Within r²SCAN, Li2SrAsP (No. 107) is found to have a volume of 19.5 Å3/atom. Within GGA-PBEsol, SrCu2S2 (I4/mmm) is found to have a hole effective mass (harmonic mean over directions) of 1.259 mₑ, a G_VRH of 30.84 GPa, a Hill-averaged Young's modulus of 82.07 GPa, a single-crystal elastic constant C11 of 155.7 GPa and a single-crystal elastic constant C12 of 32.45 GPa. CoPd3Au2Sn8 (No. 6) was studied in HSE, where its volume equals 21.1 Å3/atom. Within r2SCAN+D4, C14H10Bi4 (P-1) is found to have a computed bandgap energy of 0.00 eV. W2TiMoSe8 (No. 25) was studied in TM, where its electronic density of states near the Fermi level (within about 0.4 eV) equals 0.336 states/eV per atom. Within GLLB-SC, Al4ZrGeS10 (No. 38) ((100) biaxial strain, ε = -1%) (remark: doubtful) is found to have an electron band mass of 1.08 mₑ. Within r²SCAN, Mg2Ni3Si Laves phase (ε_[0001] = -3%, uniaxial) is found to have an average transverse strain of 0.821 %. LaIrH6 (No. 166) (in the unit cell of LaCrH6) was studied in r²SCAN, where its G_VRH equals 42.18 GPa, its Hill-averaged Young's modulus equals 105.2 GPa, its single-crystal elastic constant C11 equals 144.8 GPa, its single-crystal elastic constant C12 equals 38.42 GPa, its single-crystal elastic constant C13 equals 37.06 GPa and its single-crystal elastic constant C33 equals 113.4 GPa.